Simulation summary

tetragonal ZnV2O4 was studied in DFT-HSE06 (remark: not the ground state; doubtful: the cells may be in different spin or electronic states, so their differences needn't come from the stated change), where its mean density of states in a window of roughly ±0.4 eV centred on E_F equals 0.005 states/eV per atom.

Neutral V_Pt (next to 2 Cu and 10 Pt) in Pt8Cu [I4/mmm] (27 atoms/cell) was studied in r²SCAN+SOC, where its mean density of states in a window of roughly ±0.4 eV centred on E_F equals 1.139 states/eV per atom.

Within DFT-PBEsol, Ag substituting for Ti in Ti3Pt [Pm-3n] (1 in 24) is found to have a mean density of states in a window of roughly ±0.4 eV centred on E_F of 1.114 states/eV per atom.

Within DFT-HSE06, As_Si in WTi2C2Si [P63/mmc] (1 of 8 replaced) is found to have a mean density of states in a window of roughly ±0.4 eV centred on E_F of 0.329 states/eV per atom.